According to r2SCAN+rVV10, the Mg–Hf pair replacing two host Ga atoms at the 180° domain wall lying in the (101̄0) plane of wurtzite (P6_3mc) GaN (IDB* (zigzag) domain wall, total defect charge q = 0, defect at x, y, z = (0.333, 0.667, 0) and (-0.333, 0.333, -0.5) in the non-polar parent phase cell, one per 99 Å² of wall area, no bowing or kinks during wall motion) (remark: not checked against measurements) has an overall energy barrier for the domain wall to pass the defect, easier direction of 3.545 eV, an overall activation energy for the domain wall to cross the defect, harder direction of 3.582 eV and a pristine-wall migration barrier for the same area of wall of 3.439 eV.